Simulation summary

## a Si vacancy near the interface of SiO2 on Si(001) (model 3), 3.4 Å into the Si from interface 1, at a site bonded to 4 Si
HISS results
remark: one site in one model; a nearby site is lower; a lower state of another sort isn't counted; includes a wider rearrangement of the stack; the same calculation in HSE06 missed its lab check
E_t − E_v (0/-1), Si: 1.13 eV